Calculations on an isolated 1.13 nm thick (11-20) slab of MoP (P-6m2) (7 atomic planes, ordered array of 5.6 Cl adatoms per nm² on the upper surface, at 300 K, current flow in the [1-100] direction) with DFT-r2SCAN (remark: not checked against measurements; magnetic here, unlike the bulk, perhaps spuriously; functionals differ widely on its moments; the adsorbed atoms are so close that they probably repel and overlap) yield a ballistic conductance per width of 4.10 G₀/nm, a ballistic conductance per cross-sectional area of 0.280 ×10¹⁵ S/m², a ratio to the bulk's ballistic conductance per area of 0.472, a ratio to the bulk's conductivity (at the same constant relaxation time) of 0.207, a share of the ballistic conductance in the majority spin channel of 56 % and a ratio to the clean film's ballistic conductance (along the same crystal direction) of 0.941.
Calculations on an isolated 1.45 nm thick (010) slab of TiSi (Pnma) (number of atomic layers: 8, T: 300 K, transport axis: [100]) with DFT-r2SCAN (remark: not checked against measurements) yield a ballistic conductance per width (Fermi level shifted by -0.2 eV) of 5.36 G₀/nm, a ballistic conductance per width (Fermi level shifted by -0.1 eV) of 3.83 G₀/nm, a ballistic conductance per width (Fermi level shifted by +0.1 eV) of 3.76 G₀/nm and a ballistic conductance per width (Fermi level shifted by +0.2 eV) of 4.80 G₀/nm.